DFT results

At the r²SCAN level, orthorhombic ordered Ta7Si0.5Ge0.5 (space group Cmmm) shows a Si–neighbour distance averaged over the 8 closest atoms of 2.833 Å. At the r²SCAN level, Y2SiGe2 (space group C2/m) shows a Si–neighbour distance averaged over the 8 closest atoms of 2.878 Å.